Within DFT-r2SCAN, BaMoW2Se3 in P21/m is found to have a theoretical band gap Eg of 0.00 eV. Within DFT-HSE06, a (110) thin film of Cs2Rh2NiS4 (≈8-Å-thick layer with the outermost S substituted by Se, indices in the ordered crystal's lattice basis) is found to have a theoretical band gap Eg of 0.00 eV. Co2PdNi in I-4m2 was studied in DFT-HSE06, where its theoretical band gap Eg equals 0.00 eV. The (100) surface of Ga3AlBAs5 in Imm2 (3.8 Å film) was studied in DFT-r2SCAN, where its theoretical band gap Eg equals 1.45 eV.